Calculated properties

Ti at the Sn position (Ti_Sn) in ordered inverse spinel zinc orthostannate in P4122 was studied in r2SCAN, where its shortest Ti–O separation, defect charge 0 equals 1.88 Å and its Ti dopant offset from the lattice site at q = 0 equals 0.09 Å. 2H-MoTe2 (P63/mmc) with Nb on 2% of the Mo sites (2.6×10²⁰ cm⁻³) (bulk layered crystal, periodic array of neutral dopants, at the undoped r2SCAN+rVV10 lattice, no spin-orbit coupling) was studied in TASK on r2SCAN+rVV10 geometries (remark: the same calculation in HSE06 missed its lab check), where its calculated doping-induced band gap change between the host-like band edges equals -0.021 eV. gaseous InBr2I (name: dibromoiodoindium) was studied in binary-encounter-Bethe (BEB) theory on G0W0 levels//ωB97X-D3(BJ) (remark: not checked against measurements), where its total cross section for ionization by electron impact at 100 eV equals 16.3 Å², its total cross section for ionization by electron impact at 200 eV equals 12.4 Å², its total cross section for ionization by electron impact at 500 eV equals 7.13 Å² and its total cross section for ionization by electron impact at 1000 eV equals 4.30 Å². the reaction chd* → cyclo[CH2CHCHCHCHCH]* + H* on Mo(110) precovered with 1.7 PhEt per nm² (1.75 nm² cell, PhEt: ethylbenzene, chd: 1,3-cyclohexadiene) was studied in optB88-vdW//rev-vdW-DF2 (remark: the same calculation in rev-vdW-DF2 missed its lab check on clean surfaces' barriers; the layer rearranges into a higher form than its reference, and a lower one may exist; the search may have missed a lower arrangement of the layer; any barrier to entering the layer is left out), where its ETS relative to the gas-phase reactant equals -1.80 eV. Within r2SCAN, B replacing one Si atom near the interface of the HfO2/Si(001) stack after H addition (8.6 Å deep in Si, interface 1, top HfO2/Si(001) interface) (remark: one site in one model; not checked against measurements) is found to have a passivation energy relative to H2 molecules (negative if exothermic) with the Fermi level at Si midgap of 0.51 eV. Pt substituting for Ta in amorphous Ta40W35Si25 (site-averaged) was studied in PBEsol on r2SCAN geometries (remark: not checked against measurements; a learned potential made the glass; only 2 sites gave a value), where its formation energy of the substitutional atom, bulk Pt and Ta references equals -0.20 eV. The reaction Ge-Ge + H2O → Ge-OH + H-Ge of one molecule with one Ge-Ge bond in amorphous GeSe network (at one representative 2.56 Å bond, attacked Ge coordinated to 1 Se and 2 Ge, leaving Ge coordinated to 1 Se and 3 Ge at 98°, 128° and 132° to that bond) was studied in r2SCAN on r2SCAN+rVV10 geometries (remark: the same calculation in r2SCAN+rVV10 missed its lab check on reaction energies; a learned potential made the glass; the attacked bond doesn't fully break; includes a lasting rearrangement of the glass), where its energy change on reaction, starting from the free gas and the gas-free glass (negative when favoured) equals 0.72 eV. A Cl atom (bonded to Al; Cl-Al 2.08 Å) of intact adsorbed Al2Cl6 on adsorbate-free Cu (111) facet (surface concentration Γ = 1.14 nm⁻²) was studied in r2SCAN+rVV10 (remark: partly dissociated, with a bond stretched by over 18%; at best metastable, as a reacted form is lower), where its height above the topmost non-hydrogen atom of the adsorbate-free surface equals 5.6 Å. the reactant complex of the gas-phase protolysis MoO2(acac)2 + H2O2 → MoO2(acac)(OOH) + Hacac (singlet; Hacac: acetylacetone (enol), acac: acetylacetonate) was studied in PBE0-D3(BJ)//ωB97X-D3(BJ) (remark: not checked against measurements), where its relative enthalpy at 298 K (vs. separated reactants) equals -41.8 kJ/mol. Within LAK ΔSCF on r2SCAN geometries, an O atom (neighbours Ga at 1.91 Å (which has 5 O), In at 2.07 Å (5 O), In at 2.15 Å (6 O)) in amorphous multicomponent oxide with In, Ga and Zn cations in a mole ratio of 3:1:1 (no defects, quench #5) (remark: not checked against measurements; a learned potential made the glass) is found to have an O 1s core-level binding energy shift relative to the O average in the defect-free film of -0.29 eV. A Mg–N defect pair (Mg_Zr–N_O) in monoclinic zirconia in P21/c (charge +2, spin 1/2, on the O site with 3 Zr at a mean 2.09 Å, about C1 symmetry, nucleus: O with 1 N at 1.36 Å and 2 Zr at 2.17 to 2.28 Å, 1.36 Å from the atom with the most spin) was studied in PBEsol on HSE06 geometries, where its isotropic hyperfine interaction with the oxygen-17 nucleus equals -4.32 MHz, its ¹⁷O anisotropic HFCC A_aniso (A∥ = A_iso + 2A_aniso) equals -22.8 MHz, its ¹⁷O CQ equals -10.8 MHz and its net spin within the atom's Voronoi cell equals 0.137 electrons. Within rev-vdW-DF2, Ru(CO)5/RuAl(100) (Al termination, CH3CH(CH2)CH3 precoverage 3.1 nm⁻²) (lateral cell area: 1.61 nm²) is found to have a nearest-neighbour Ru_ads–Al_surf distance of 2.70 Å, a nearest-neighbour C_ads–Ru_surf distance of 2.06 Å, a nearest-neighbour C_ads–Al_surf distance of 2.20 Å, a nearest-neighbour O_ads–Al_surf distance of 1.96 Å, a length of the longest Ru-C bond within the adsorbed species of 2.11 Å and a length of the longest C-O bond within the adsorbed species of 1.44 Å. a near-interface O vacancy with 2 N substituted for 2 O beside it, for amorphous Al2O3 on amorphous SiO2 (in the amorphous Al2O3, 1.2 Å away from interface 1) was studied in r2SCAN (remark: one site in one model; the glass itself may hold the carrier; includes a wider rearrangement of the stack; an unsure charge correction; the same calculation in HSE06 missed its lab check), where its E(-1/-2) − EV, with EV of amorphous Al2O3 equals 3.52 eV and its E(-2/-4) − EV, with EV of amorphous Al2O3 equals 4.07 eV. adsorbed CH3N on Al-terminated Ni2Al3(10-11) was studied in optB88-vdW//rev-vdW-DF2 (remark: the same calculation in rev-vdW-DF2 missed its lab check), where its formation energy E_f with respect to gaseous CH4, NH3 and H2 equals -0.43 eV. The reaction Al(OiPr)* + 2 F* → AlF2(OiPr)(g) at the added Al atom (originally bonded to 5 F) on α-AlF3(01-12) with one added AlF3 unit (1.92 nm² cell) was studied in rev-vdW-DF2//r2SCAN+rVV10 (remark: not checked against measurements), where its energy to desorb the etch product equals 3.44 eV. a single Au adatom on Au(111) under 3% biaxial tensile strain was studied in PBEsol (remark: the same calculation in r2SCAN+rVV10 missed its lab check on metal adatoms), where its Ead, free-atom reference (negative for exothermic adsorption) equals -3.073 eV.